Simulation summary

* SiH2F2(ads) → SiH2F(ads) + F(ads) on Si-terminated CoSi2(111): RPBE//rev-vdW-DF2 (remark: not checked against measurements) energy of reaction with all species adsorbed separately -0.15 eV
* K–Br pair (neutral atoms, isolated), unrestricted formalism, lowest electronic state obtained: scalar-relativistic r2SCAN net number of unpaired electrons at 2 Å 0.00, net number of unpaired electrons at 2.2 Å 0.00, net number of unpaired electrons at 2.4 Å 0.00
* near-interfacial V_O in an amorphous Al2O3/In3GaZn2O8 bilayer, both layers amorphous, 1.3 Å into the amorphous Al2O3 from interface 1, total charge +1, reaction: H in the O vacancy → the vacancy + H on a nearby anion: HSE06 + transition-state theory with a kT/h prefactor (remark: one path at one site in one model; an end point may not be fully relaxed; the reactants have a lower arrangement; not checked against measurements) lg(kf/s⁻¹), ZPE-corrected, at 125 °C -4.5, lg(kf/s⁻¹), ZPE-corrected, at 400 °C 2.9
* GeCl4/Ir(111), clean surface, coverage 0.98 × 10¹⁴ cm⁻², molecular state: r2SCAN+rVV10 (remark: partly dissociated, with a bond stretched by over 18%; at best metastable, as a reacted form is lower in r2SCAN+rVV10) shortest Ge_ads–Ir_surf bond distance 2.40 Å, shortest Cl_ads–Ir_surf bond distance 2.39 Å, largest-magnitude change in Ge-Cl bond length on adsorption (signed) 0.440 Å
* amorphous InGaZnO4 with a low mass density of 5.53 g cm⁻³, O atom (neighbours Ga at 1.85 Å (which has 4 O), Ga at 1.87 Å (4 O), Zn at 2.02 Å (4 O)), undefected host, quenched structure no. 2: r2SCAN ΔSCF (remark: not checked against measurements; a learned potential made the glass) oxygen 1s core-level binding energy minus its mean value in the film without defects 0.40 eV
* RhSi (No. 62), Si(i), most favourable hollow-site position identified, excluding dumbbell configurations: r2SCAN relaxation volume V_rel calculated with a supercell of 96 lattice sites 14.8 Å³, net atomic charge of interstitial Si from Bader analysis 0.73 e
* the reaction Ta(CH3)3Cl2* + AlH(CH3)2* → Ta(CH3)3Cl* + AlH(CH3)2Cl* on Al-terminated Al3Ta(110): harmonic transition-state theory on RPBE//rev-vdW-DF2 (remark: DFT didn't follow the whole path) log10 kb (s⁻¹ per site, unit coverages) at 300 °C -4.0
* CH3CC* + O* → CH2CC* + OH* step on the (110) surface of Mo: RPBE//rev-vdW-DF2 (remark: not checked against measurements) energy of reaction with all species adsorbed separately 1.38 eV
* adsorbate-free Co(0001), C atom (in C2H5; bonded to 3 H and C, and to Co of the surface) of reacted EtI (split into C2H5 (on Co) and I (on Co)), surface coverage 1.19 nm⁻²: r2SCAN ΔSCF on r2SCAN+rVV10 geometries (remark: its lab check passed, but had no case like this; other products may be lower) C 1s binding energy (referenced to the Fermi level, calibrated to one measured line) 284.73 eV
* NiSi (Pnma), dissolved Co, rich limits set by the pure elements or spontaneous vacancies, ignoring other compounds: RPBE on r2SCAN geometries (remark: the same calculation in r2SCAN missed its lab check; this route is in doubt) activation energy for Si-vacancy-mediated diffusion at equilibrium under Ni-rich conditions, referenced to the most stable site 2.38 eV, equilibrium Ea for Si-vacancy-assisted diffusion from the ground-state site, Si-rich 5.16 eV
* B-substituted wurtzite Al0.67Sc0.33N (16.7% cation-site substitution), (0001) epitaxial film, biaxial strain of +1%, alloy modelled by one Al24Sc16B8N48 SQS, spatially uniform P reversal passing through hexagonal BN-like layers: r2SCAN+rVV10 volume per cation at the transition state 20.68 Å³, axial ratio c/a at the transition state 1.391, calculated bandgap (at the transition state) 1.75 eV
* Hg (No. 166), r²SCAN geometry: LAK + Boltzmann transport with a constant mean free path (remark: the same calculation in r2SCAN missed its lab check; the lattice has imaginary phonons at 295 K in one or more functionals) ordinary Hall coefficient for B ∥ a and ωcτ ≪ 1 at 295 K (RH < 0 for electrons) -0.832 ×10⁻¹⁰ m³/C, weak-field ordinary Hall constant at 295 K for a c-axis field (positive if hole-like) -0.691 ×10⁻¹⁰ m³/C, direction-averaged initial slope dρ_H/dB of the ordinary Hall resistivity at 295 K (negative if electron-like) -0.785 ×10⁻¹⁰ m³/C
* Pca2_1 Hf0.5Zr0.5O2 (001) slab in vacuum (6 cation layers), polar axis c, Hf and Zr in alternate planes, 1×2 cell, with 2 × (OH⁻ added on the positive face and H⁺ added on the negative face), doped with 2 N for O and 1 O vacancy per 53 Å² cell, dopants in the outermost cation layer at the polarization's positive face: r2SCAN+rVV10 (remark: not checked against measurements; includes a lasting rearrangement of the host; sensitive to the arrangement of H) change in vacuum-level discontinuity on dopant incorporation (surface with positive polarization charge minus surface with negative polarization charge) 0.36 eV
* dissociative electron capture by gaseous WCl3(NH2) to give WCl2(NH2)⁻ and atomic chlorine: ωB97M-V//ωB97X-D3(BJ) (remark: not checked against measurements; a ground state's spin is unsure) thermochemical threshold Eth(0 K) 2.74 eV
* a-In-Ga-O (cation ratio In:Ga = 1:1), O atom (bonded to 2 In and 1 Ga at 1.83 to 2.15 Å), undefected host, quenched structure no. 3: LAK on r2SCAN geometries (remark: such values missed their lab check; a learned potential made the glass) ¹⁷O quadrupolar coupling constant C_Q 4.30 MHz
* amorphous SiO2 surface bearing 4.1 OH groups per nm², reaction O-H* + WF6 → O-WF5* + HF at a full inhibitor layer of acetic acid (bound by AcOH + OH* → C2H3O2* + H2O; 3.4 per nm²), 1.45 nm² of surface per supercell: r2SCAN+rVV10 (remark: not checked against measurements; one patch of a glass that a learned potential made; the slab has a lower form) ETS relative to the separated reactants 1.42 eV, barrier height measured from the adsorbed state 1.88 eV, change in transition-state energy due to the inhibitor (inhibited − uninhibited, most favorable site on each) 1.47 eV, ΔE_rxn (separated reactants → adsorbed products) 0.57 eV, ΔE_rxn (separated reactants → separated products) 0.91 eV